- free-standing (110) film of 8 cation layers cut from zinc blende (F-43m) AlN, 4.4 x 4.4 x 4.4 Å reference cell for hkl, uncovered surfaces: r2SCAN+rVV10 (remark: not checked against measurements) surface stress along the cell's 3.08 Å edge (positive if tensile) -1.91 N/m, surface stress perpendicular to the cell's 3.08 Å edge (positive if tensile) 0.08 N/m, magnitude of the shear surface stress along the cell's 3.08 Å edge 0.01 N/m